Calculated properties

Crystal	Symmetry	System	Theory	⁶⁹Ga quadrupole coupling constant [MHz]	net spin within the atom's Voronoi cell [electrons]
wurtzite GaN	P63mc	Mn on Ga's site next to Sn on Ga's site, charge 0, spin 5/2, about C1 symmetry, nucleus: Ga with 4 N at 1.90 to 1.98 Å, 3.23 Å from the atom with the most spin, the higher in isotropic coupling's size of 2 such	DD-PBE0 on HSE06 geometries	16.5	0.011